Formula; Symmetry; Method; Excess enthalpy over a mechanical mixture of C2/m CdSr₄O₅ and C2/m CdCa₄O₅ [meV per atom]
CdSr₃CaO₅; #8; PBEsol; 13.97